Computed values

When Ca4TeSe3 (R-3m) is calculated with DFT-HSE06, the calculated bandgap is 2.26 eV.
We ran DFT-HSE06 on Ba2AuBi (Fm-3m) and found that its calculated smallest direct gap is 1.16 eV and its calculated band gap including spin-orbit coupling is 0.56 eV.
We ran DFT-r2SCAN on Sr8Ni4O15 (Pmmm, No. 47) (element: H) and found that its average binding energy per H atom in the voids is 1.30 eV, its volumetric swelling on hydrogen uptake is 2.1 % and its hydrogen atoms accommodated per host formula unit is 1.
When MnHf2TaN5 (P-1) is calculated with DFT-r2SCAN, the V/N is 12.6 Å3/atom.